Simulation summary

beta-GaS [P6_3/mmc] was studied in r2SCAN+D4, where its DOS effective mass of electrons m_de equals 1.72 m₀, its minimum CB to CB+1 separation ΔE_min around the CBM equals 0.22 eV, its smallest principal value of the conduction-band effective mass tensor equals 0.48 m₀, its largest principal value of the conduction-band effective mass tensor equals 0.71 m₀, its vertical energy gap from the conduction band edge to the next band up equals 0.28 eV and its density of states effective mass of holes m_dh equals 1.19 m₀.
TlOCl [R-3m] was studied in r2SCAN+rVV10, where its DOS effective mass of electrons m_de equals 0.20 m₀, its smallest principal value of the conduction-band effective mass tensor equals 0.21 m₀, its largest principal value of the conduction-band effective mass tensor equals 0.21 m₀, its vertical energy gap from the conduction band edge to the next band up equals 2.19 eV, its density of states effective mass of holes m_dh equals 20.26 m₀ and its effective hole mass m_h* along the direction of smallest mass equals 3.43 m₀.
Within r2SCAN+rVV10, orthorhombic In2Te3S2 [Cmc2_1] is found to have a DOS effective mass of electrons m_de of 0.90 m₀, a smallest principal value of the conduction-band effective mass tensor of 0.30 m₀, a largest principal value of the conduction-band effective mass tensor of 1.81 m₀, a vertical energy gap from the conduction band edge to the next band up of 0.42 eV, a density of states effective mass of holes m_dh of 2.02 m₀ and an effective hole mass m_h* along the direction of smallest mass of 0.19 m₀.
Within r2SCAN+rVV10, cinnabar (HgS) [P3221] is found to have a DOS effective mass of electrons m_de of 0.59 m₀, a smallest principal value of the conduction-band effective mass tensor of 0.36 m₀, a largest principal value of the conduction-band effective mass tensor of 0.69 m₀, a vertical energy gap from the conduction band edge to the next band up of 2.04 eV, a density of states effective mass of holes m_dh of 4.50 m₀ and an effective hole mass m_h* along the direction of smallest mass of 1.39 m₀. Experiment gives HgS (zinc blende, F-43m) an electron mass of 0.05 m_e.
tetragonal Tl4SiO4 [I4_1/a] was studied in DFT-r2SCAN, where its DOS effective mass of electrons m_de equals 0.85 m₀, its smallest principal value of the conduction-band effective mass tensor equals 0.54 m₀, its largest principal value of the conduction-band effective mass tensor equals 0.58 m₀, its vertical energy gap from the conduction band edge to the next band up equals 0.35 eV, its density of states effective mass of holes m_dh equals 3.58 m₀ and its effective hole mass m_h* along the direction of smallest mass equals 0.74 m₀.
Within DFT-r2SCAN, K3TlF4 [Fmm2] is found to have a DOS effective mass of electrons m_de of 2.96 m₀, a smallest principal value of the conduction-band effective mass tensor of 0.71 m₀, a largest principal value of the conduction-band effective mass tensor of 2.35 m₀, a vertical energy gap from the conduction band edge to the next band up of 0.73 eV, a density of states effective mass of holes m_dh of 2.01 m₀ and an effective hole mass m_h* along the direction of smallest mass of 0.57 m₀.
Within r2SCAN+D4, GaSiS [R-3m] is found to have a DOS effective mass of electrons m_de of 0.22 m₀, a minimum CB to CB+1 separation ΔE_min around the CBM of 0.89 eV, a smallest principal value of the conduction-band effective mass tensor of 0.21 m₀, a largest principal value of the conduction-band effective mass tensor of 0.27 m₀, a vertical energy gap from the conduction band edge to the next band up of 0.97 eV and a density of states effective mass of holes m_dh of 1.31 m₀.
Within DFT-r2SCAN, coesite (SiO2) is found to have a DOS effective mass of electrons m_de of 0.48 m₀, a smallest principal value of the conduction-band effective mass tensor of 0.48 m₀, a largest principal value of the conduction-band effective mass tensor of 0.49 m₀, a vertical energy gap from the conduction band edge to the next band up of 2.63 eV, a density of states effective mass of holes m_dh of 4.30 m₀ and an effective hole mass m_h* along the direction of smallest mass of 2.34 m₀. When SiO2 (amorphous) is measured, the electron mass is 0.5 m_e (film, tunnelling effective mass, thermally grown thin oxide, Fowler-Nordheim tunnelling).
Within r2SCAN+rVV10, tetragonal Mn2BaP2 [I4/mmm] is found to have a DOS effective mass of electrons m_de of 0.56 m₀, a smallest principal value of the conduction-band effective mass tensor of 0.25 m₀, a largest principal value of the conduction-band effective mass tensor of 0.83 m₀, a vertical energy gap from the conduction band edge to the next band up of 0.72 eV, a density of states effective mass of holes m_dh of 1.86 m₀ and an effective hole mass m_h* along the direction of smallest mass of 0.67 m₀.
Within DFT-r2SCAN, T2-Al2MgC2 [P-3m1] is found to have a DOS effective mass of electrons m_de of 1.28 m₀, a smallest principal value of the conduction-band effective mass tensor of 0.35 m₀, a largest principal value of the conduction-band effective mass tensor of 0.47 m₀, a vertical energy gap from the conduction band edge to the next band up of 2.18 eV, a density of states effective mass of holes m_dh of 3.20 m₀ and an effective hole mass m_h* along the direction of smallest mass of 0.28 m₀.
hexagonal Al2MgS4 [P6_3mc] was studied in r2SCAN+rVV10, where its DOS effective mass of electrons m_de equals 1.44 m₀, its smallest principal value of the conduction-band effective mass tensor equals 0.36 m₀, its largest principal value of the conduction-band effective mass tensor equals 1.55 m₀, its vertical energy gap from the conduction band edge to the next band up equals 0.08 eV, its density of states effective mass of holes m_dh equals 5.35 m₀ and its effective hole mass m_h* along the direction of smallest mass equals 1.58 m₀.
Within r2SCAN+D4, AgHF2 [P4/mmm] is found to have a DOS effective mass of electrons m_de of 0.52 m₀, a minimum CB to CB+1 separation ΔE_min around the CBM of 5.00 eV, a smallest principal value of the conduction-band effective mass tensor of 0.50 m₀, a largest principal value of the conduction-band effective mass tensor of 0.54 m₀, a vertical energy gap from the conduction band edge to the next band up of 5.00 eV and a density of states effective mass of holes m_dh of 6.57 m₀.
Tl5Se2Cl [P4/ncc] was studied in r2SCAN+rVV10, where its DOS effective mass of electrons m_de equals 0.43 m₀, its smallest principal value of the conduction-band effective mass tensor equals 0.30 m₀, its largest principal value of the conduction-band effective mass tensor equals 0.48 m₀, its vertical energy gap from the conduction band edge to the next band up equals 0.24 eV, its density of states effective mass of holes m_dh equals 0.26 m₀ and its effective hole mass m_h* along the direction of smallest mass equals 0.16 m₀.
wurtzite-stannite Cu2CdGeS4 [Pmn21] was studied in DFT-r2SCAN, where its DOS effective mass of electrons m_de equals 0.16 m₀, its smallest principal value of the conduction-band effective mass tensor equals 0.16 m₀, its largest principal value of the conduction-band effective mass tensor equals 0.18 m₀, its vertical energy gap from the conduction band edge to the next band up equals 0.73 eV, its density of states effective mass of holes m_dh equals 1.24 m₀ and its effective hole mass m_h* along the direction of smallest mass equals 0.54 m₀.
ThTe2I2 [C2/m] was studied in r2SCAN+D4, where its DOS effective mass of electrons m_de equals 1.51 m₀, its minimum CB to CB+1 separation ΔE_min around the CBM equals 0.61 eV, its smallest principal value of the conduction-band effective mass tensor equals 0.18 m₀, its largest principal value of the conduction-band effective mass tensor equals 3.76 m₀, its vertical energy gap from the conduction band edge to the next band up equals 0.75 eV and its density of states effective mass of holes m_dh equals 4.68 m₀.
Within r2SCAN+rVV10, tetragonal Zn7Se5Br4 [I-4m2] is found to have a DOS effective mass of electrons m_de of 0.21 m₀, a smallest principal value of the conduction-band effective mass tensor of 0.18 m₀, a largest principal value of the conduction-band effective mass tensor of 0.35 m₀, a vertical energy gap from the conduction band edge to the next band up of 0.90 eV, a density of states effective mass of holes m_dh of 2.32 m₀ and an effective hole mass m_h* along the direction of smallest mass of 0.58 m₀.
Within r2SCAN+rVV10, cubic ScCuCs2I6 [Fm-3m] is found to have a DOS effective mass of electrons m_de of 1.21 m₀, a smallest principal value of the conduction-band effective mass tensor of 0.63 m₀, a largest principal value of the conduction-band effective mass tensor of 0.63 m₀, a vertical energy gap from the conduction band edge to the next band up of 0.13 eV, a density of states effective mass of holes m_dh of 6.92 m₀ and an effective hole mass m_h* along the direction of smallest mass of 0.97 m₀.
orthorhombic GaTeI [Pnma] was studied in r2SCAN+D4, where its DOS effective mass of electrons m_de equals 0.85 m₀, its minimum CB to CB+1 separation ΔE_min around the CBM equals 0.00 eV, its smallest principal value of the conduction-band effective mass tensor equals 0.20 m₀, its largest principal value of the conduction-band effective mass tensor equals 1.30 m₀, its vertical energy gap from the conduction band edge to the next band up equals 0.08 eV and its density of states effective mass of holes m_dh equals 1.75 m₀.
rhombohedral ZnBa2TeO6 [R-3m] was studied in r2SCAN+rVV10, where its DOS effective mass of electrons m_de equals 0.40 m₀, its smallest principal value of the conduction-band effective mass tensor equals 0.34 m₀, its largest principal value of the conduction-band effective mass tensor equals 0.63 m₀, its vertical energy gap from the conduction band edge to the next band up equals 1.77 eV, its density of states effective mass of holes m_dh equals 7.03 m₀ and its effective hole mass m_h* along the direction of smallest mass equals 2.02 m₀.
Within r2SCAN+rVV10, monoclinic AcKSiTe4 [P2_1] is found to have a DOS effective mass of electrons m_de of 0.76 m₀, a smallest principal value of the conduction-band effective mass tensor of 0.47 m₀, a largest principal value of the conduction-band effective mass tensor of 1.59 m₀, a vertical energy gap from the conduction band edge to the next band up of 0.38 eV, a density of states effective mass of holes m_dh of 1.31 m₀ and an effective hole mass m_h* along the direction of smallest mass of 0.22 m₀.
Within r2SCAN+D4, Li2BiCuI6 [R3] is found to have a DOS effective mass of electrons m_de of 5.12 m₀, a minimum CB to CB+1 separation ΔE_min around the CBM of 0.13 eV, a smallest principal value of the conduction-band effective mass tensor of 1.25 m₀, a largest principal value of the conduction-band effective mass tensor of 1.92 m₀, a vertical energy gap from the conduction band edge to the next band up of 0.38 eV and a density of states effective mass of holes m_dh of 5.87 m₀.
Within DFT-r2SCAN, Zn2GaO2(BO3) [Pbam] is found to have a DOS effective mass of electrons m_de of 0.34 m₀, a smallest principal value of the conduction-band effective mass tensor of 0.33 m₀, a largest principal value of the conduction-band effective mass tensor of 0.35 m₀, a vertical energy gap from the conduction band edge to the next band up of 1.77 eV, a density of states effective mass of holes m_dh of 2.98 m₀ and an effective hole mass m_h* along the direction of smallest mass of 0.83 m₀.
tetragonal CaHI [P4/nmm] was studied in DFT-r2SCAN, where its DOS effective mass of electrons m_de equals 0.84 m₀, its smallest principal value of the conduction-band effective mass tensor equals 0.44 m₀, its largest principal value of the conduction-band effective mass tensor equals 0.59 m₀, its vertical energy gap from the conduction band edge to the next band up equals 0.00 eV, its density of states effective mass of holes m_dh equals 1.09 m₀ and its effective hole mass m_h* along the direction of smallest mass equals 0.32 m₀.
Within DFT-r2SCAN, triclinic Cd2LaSbO6 [P-1] is found to have a DOS effective mass of electrons m_de of 0.30 m₀, a smallest principal value of the conduction-band effective mass tensor of 0.30 m₀, a largest principal value of the conduction-band effective mass tensor of 0.32 m₀, a vertical energy gap from the conduction band edge to the next band up of 2.72 eV, a density of states effective mass of holes m_dh of 2.17 m₀ and an effective hole mass m_h* along the direction of smallest mass of 1.03 m₀.
La2ZnO4 [I4/mmm] was studied in DFT-r2SCAN, where its DOS effective mass of electrons m_de equals 0.36 m₀, its smallest principal value of the conduction-band effective mass tensor equals 0.31 m₀, its largest principal value of the conduction-band effective mass tensor equals 0.53 m₀, its vertical energy gap from the conduction band edge to the next band up equals 2.97 eV, its density of states effective mass of holes m_dh equals 2.26 m₀ and its effective hole mass m_h* along the direction of smallest mass equals 0.50 m₀.
SrMn2P2 [P-3m1] was studied in r2SCAN+rVV10, where its DOS effective mass of electrons m_de equals 2.33 m₀, its smallest principal value of the conduction-band effective mass tensor equals 0.86 m₀, its largest principal value of the conduction-band effective mass tensor equals 0.88 m₀, its vertical energy gap from the conduction band edge to the next band up equals 1.23 eV, its density of states effective mass of holes m_dh equals 0.97 m₀ and its effective hole mass m_h* along the direction of smallest mass equals 0.37 m₀.
Within r2SCAN+rVV10, orthorhombic Mo2SBr2 [Cmcm] is found to have a DOS effective mass of electrons m_de of 2.58 m₀, a smallest principal value of the conduction-band effective mass tensor of 0.93 m₀, a largest principal value of the conduction-band effective mass tensor of 34.28 m₀, a vertical energy gap from the conduction band edge to the next band up of 0.15 eV, a density of states effective mass of holes m_dh of 1.99 m₀ and an effective hole mass m_h* along the direction of smallest mass of 0.26 m₀.
Within r2SCAN+rVV10, orthorhombic AlInSe3 [Cmc2_1] is found to have a DOS effective mass of electrons m_de of 0.22 m₀, a smallest principal value of the conduction-band effective mass tensor of 0.20 m₀, a largest principal value of the conduction-band effective mass tensor of 0.28 m₀, a vertical energy gap from the conduction band edge to the next band up of 1.09 eV, a density of states effective mass of holes m_dh of 3.31 m₀ and an effective hole mass m_h* along the direction of smallest mass of 0.63 m₀.
tetragonal SiS2 was studied in DFT-r2SCAN, where its DOS effective mass of electrons m_de equals 0.54 m₀, its smallest principal value of the conduction-band effective mass tensor equals 0.39 m₀, its largest principal value of the conduction-band effective mass tensor equals 0.64 m₀, its vertical energy gap from the conduction band edge to the next band up equals 1.25 eV, its density of states effective mass of holes m_dh equals 3.28 m₀ and its effective hole mass m_h* along the direction of smallest mass equals 1.32 m₀.
Within r2SCAN+rVV10, orthorhombic Sc2YSe3I3 [Pmmn] is found to have a DOS effective mass of electrons m_de of 3.06 m₀, a smallest principal value of the conduction-band effective mass tensor of 1.11 m₀, a largest principal value of the conduction-band effective mass tensor of 8.86 m₀, a vertical energy gap from the conduction band edge to the next band up of 0.20 eV, a density of states effective mass of holes m_dh of 0.81 m₀ and an effective hole mass m_h* along the direction of smallest mass of 0.35 m₀.
Within r2SCAN+rVV10, monoclinic CuTe2I [P2_1/c] is found to have a DOS effective mass of electrons m_de of 1.81 m₀, a smallest principal value of the conduction-band effective mass tensor of 0.84 m₀, a largest principal value of the conduction-band effective mass tensor of 2.14 m₀, a vertical energy gap from the conduction band edge to the next band up of 0.11 eV, a density of states effective mass of holes m_dh of 8.25 m₀ and an effective hole mass m_h* along the direction of smallest mass of 2.30 m₀.
Within r2SCAN+rVV10, BaSnS2 [P21/c] is found to have a DOS effective mass of electrons m_de of 1.06 m₀, a smallest principal value of the conduction-band effective mass tensor of 0.35 m₀, a largest principal value of the conduction-band effective mass tensor of 1.79 m₀, a vertical energy gap from the conduction band edge to the next band up of 0.35 eV, a density of states effective mass of holes m_dh of 0.87 m₀ and an effective hole mass m_h* along the direction of smallest mass of 0.53 m₀.